| Compound | Symmetry | System | Functional | Result |
|---|---|---|---|---|
| SrMgPF | P4/nmm | - | DD-r²SCANH | median optical transition energy 6.154 eV |
| scandium zirconium titanium oxide (Sc4ZrTiO2) | P-3m1 | 2 + 2 superlattice | PBEsol+DMFT | theoretical E_g 0.00 eV |
| simple hexagonal Sn | - | - | rSCAN | near-Fermi-level density of states (DOS, window half-width ≈ 0.4 eV) 0.457 states/eV per atom |
| Hf2ZrScNb4 intermetallic | Cmm2 | 2 + 2 superlattice | r2SCAN | near-Fermi-level density of states (DOS, window half-width ≈ 0.4 eV) 1.393 states/eV per atom |